| Crystal | Symmetry | System | Theory | Result |
|---|---|---|---|---|
| ThWB4 | Cmmm | - | r2SCAN meta-GGA | compression modulus 235 GPa |
| NaRhTe2 | P-3m1 | (10-13) surface | r2SCAN meta-GGA | surface energy γ 0.5 J/m^2 |
| NdP5 | P21/m | - | r2SCAN meta-GGA | volumetric mass density 3.84 g/cm^3; energy above the convex hull of competing phases -32 meV per atom |
| Sc2FeRu2Rh3B2 | Pbam | (120) surface | r2SCAN meta-GGA | surface energy γ 2.5 J/m^2 |
| trigonal LiGdBr | #164 | - | r²SCAN+rVV10 | magnetization M 0.0 μB per atom |
| tetragonal Al2TeS2 | #109 | - | r2SCAN meta-GGA | compression modulus 31 GPa |
| orthorhombic Ba5(BO3)3Cl | #20 | - | PBE0 | formation energy -2.9 eV atom⁻¹ |
| NaCl-type yttrium monoselenide | - | - | r2SCAN meta-GGA | volumetric mass density 5.85 g/cm^3; energy above the convex hull of competing phases -28 meV per atom; total DOS at the Fermi energy 0.49 per eV per atom |